| crystal | space group | case | functional | remark | result |
|---|---|---|---|---|---|
| ordered Hf0.25Zr0.75C | No. 166 | phosphorus atom occupying a carbon lattice site (next to 6 Zr), 1 in 16 | MACE-MPA-0 (machine-learned potential) | - | ΔE_sub 0.21 eV |
| CuIrS2 | No. 12 | (100)-oriented surface, 17.5 Å film | HLE16 | - | electron affinity χ 3.81 eV |
| Hf4CuZn3 | No. 123 | neutral copper-on-hafnium antisite (14-fold site), 32-atom cell | HSE06 | - | density of electronic states g(E) within roughly 0.4 eV on either side of the Fermi level 0.501 states/eV per atom |
| Ti3CoPd2 | No. 123 | neutral cobalt vacancy, 24-atom cell | PBEsol | - | mean radial shift ⟨Δr⟩ of the defect's first neighbours (negative if inward) -0.032 Å; largest atomic shift in the host crystal 0.081 Å |
| ordered Hf0.5Ti1.5Pd | No. 99 | (110)-oriented surface, 6.6 Å film | r2SCAN | - | density of electronic states g(E) within roughly 0.2 eV on either side of the Fermi level 1.228 states/eV per atom |
| ordered Hf0.5Zr0.375Ti0.125 | No. 31 | tungsten atom occupying a zirconium lattice site (site 1 of 2), 1 in 12 | HSE12 | - | density of electronic states g(E) within roughly 0.4 eV on either side of the Fermi level 0.578 states/eV per atom |
| chalcopyrite-type ZnSiP2 | - | sodium atom occupying a zinc lattice site, 1 in 8 | r2SCAN | - | ΔE_sub 2.00 eV |
| Y2Sb | P4/nmm | (100) surface, 11.0 Å film | HSE06 | doubtful: it includes the strain energy of another functional's geometry | γ_surf 1.00 J/m^2 |
| MnCu3Al6 | No. 156 | - | MACE-MPA-0 (machine-learned potential) | without LO-TO splitting | highest optical phonon frequency at Γ 333 cm⁻¹ |
| WMoRu4Ir2 | Amm2 | neutral Mo vacancy, 32-atom cell, from the pure elements | MACE-MPA-0 (machine-learned potential) | - | E_form 3.29 eV |
| Fr2CdTe2 | No. 72 | antimony atom occupying a tellurium lattice site, 1 in 12 | r2SCAN+rVV10 | - | total spin moment per cell 1 μ_B; maximum atom-resolved spin moment 0.426 μ_B |
| Sc6RuBi2 | No. 189 | neutral scandium vacancy (12-fold site), 27-atom cell | TM | - | density of electronic states g(E) within roughly 0.4 eV on either side of the Fermi level 0.921 states/eV per atom |